r2SCAN on r2SCAN+rVV10 geometries run on bare W(110), N atom (in NH2; bonded to 2 H, and to 2 W of the surface; one of 2 alike) of the adsorbed product of the step N2H4 → NH2* + NH2* (N2H4 dissociates at its N-N bond), coverage 0.88 per nm² (remark: the product may have lower forms) finished: Bader charge of N (ground state) = -1.37 e, Bader charge of N (with the core hole, counting its charge) = -1.35 e, adsorbate's gain of Bader electrons with the core hole (which overstates the charge transfer) = 0.53